DFT-PBE gives Sc3In2GaN6 (R3) an electron band mass of 0.20 mₑ. DFT-PBE predicts that In2AlGa3N6 (Cm) has an electron band mass of 0.12 mₑ. rSCAN predicts that SrCaTiSnO6 (Pmmm, no. 47) (remark: doubtful) has an electron band mass of 1.87 mₑ. PBEsol+U gives MgGeSn2O6 (R3, no. 146) an electron band mass of 0.80 mₑ. optB88-vdW predicts that Al2GaB3N3As3 (P-62m) has an electron band mass of 0.28 mₑ. optB86b-vdW predicts that Zn8Se2Te3S3 (Pm, no. 6) has an electron band mass of 0.10 mₑ. optB88-vdW gives SnGe2Se2Te (P3m1, no. 156) an electron band mass of 0.29 mₑ. DFT-r2SCAN gives Ca3ZnO4 (P-43m, no. 215) an electron band mass of 0.39 mₑ. DFT (LDA) predicts that CsPbBr2Cl (P4/mmm) has an electron band mass of 0.17 mₑ. DFT-PBEsol predicts that SnPb2Mg3Se6 (C2/m, no. 12) (remark: doubtful) has an electron band mass of 0.25 mₑ. DFT (LDA) predicts that a sheet of Ge2SSe (Pmc21) (3 layers) (remark: doubtful) has an electron band mass of 0.38 mₑ. RPBE gives Rb2Pt3S4 (Fmmm, no. 69) (remark: doubtful) an electron band mass of 1.05 mₑ. DFT-r2SCAN predicts that In3Ga5Al2Sb10 (Pm, no. 6) (remark: doubtful: the gap is so narrow that the bands may be inverted) has an electron band mass of 0.03 mₑ. DFT-PBEsol predicts that Lu2VAsS8 (I-4m2, no. 119) has an electron band mass of 0.64 mₑ. rev-vdW-DF2 predicts that an isolated sheet of ordered WSe1.5Te0.5 (Pmn21, no. 31) (2 layers) (remark: doubtful) has an electron band mass of 0.51 mₑ. DFT-PBE predicts that ordered In0.6Al0.4P (R3m, no. 160) has an electron band mass of 0.10 mₑ. DFT-r2SCAN predicts that Zn3WN4 (Pmn21) (remark: doubtful) has an electron band mass of 0.83 mₑ. GLLB-SC gives BiAsS2I2 (Pmc21, no. 26) an electron band mass of 0.36 mₑ. DFT (LDA) gives HfZr3O4S2Te2 (P1, no. 1) an electron band mass of 0.89 mₑ. PBE+D3(BJ) gives ZnCd2Ga2GeO8 (Cm, no. 8) an electron band mass of 0.15 mₑ. PBE+D3(BJ) predicts that BiSbSeTe2 (R3m, no. 160) (remark: doubtful: the gap is so narrow that the bands may be inverted) has an electron band mass of 0.11 mₑ. PBEsol+D3 gives ordered CdS0.25Te0.75 (Pmm2, no. 25) an electron band mass of 0.06 mₑ. DFT-r2SCAN gives AlInGa4As6 (Cm, no. 8) an electron band mass of 0.06 mₑ. DFT-PBEsol predicts that Lu2InSbO6 (R3) has an electron band mass of 1.49 mₑ.